At the HSE06 level, La2Ir2Al2Ga in C2/m shows a bulk modulus B0 of 105 GPa.
At the SevenNet-0 (machine-learned potential) level, BaNb2O6 in Pbam shows a bulk modulus B0 of 103 GPa.
At the PET-OMat-S (machine-learned potential) level, Al5NP3As in Imm2 shows a bulk modulus B0 of 90 GPa.
According to PBEsol, TiCoAl in P-62m has a bulk modulus B0 of 164 GPa.
According to PBEsol, PoGa2Se4 in I4/m has a bulk modulus B0 of 22 GPa.
At the PET-OMAD-S (machine-learned potential) level, Ag2CdSiS2Se2 in Fmm2 shows a bulk modulus B0 of 60 GPa.
According to MACE-MPA-0 (machine-learned potential), Ag4ZnCdSi2S4Se4 in P1 has a bulk modulus B0 of 49 GPa.
According to PET-OMat-S (machine-learned potential), PtCd2Ag2 in Cm has a bulk modulus B0 of 94 GPa.